First-principles data

[VASP (RPBE)] slab of platinum on iridium on ruthenium (0001) strained by −1.5% and held at 10000 Pa and 300 °C: lowest energy of exchange with the subsurface layer = 0.56 eV, energy barrier for O + H = 0.98 eV, ΔE‡(OH + H) = 0.48 eV, log₁₀(t_clean/s) = -2.93